Calculated properties

C6H5Br3Se (space group C2/c), (010)-oriented surface, top layer half a layer of Br, then 2 Se, from the bulk band edges by r2SCAN+rVV10 -> valence band maximum below the vacuum level 6.7 eV
In2O3 (space group Ia-3), As migration by the interstitial mechanism, bixbyite, charge +5 by HSE06 (remark: r2SCAN's barrier changed by -0.31 eV from the smaller supercell to the larger, so it may not be converged in the cell's size; In r2SCAN a form with the displaced host atom further from the guest, or the host further rearranged, lies up to 0.2 eV below the lowest compact form) -> E_mig for 3D diffusion 1.26 eV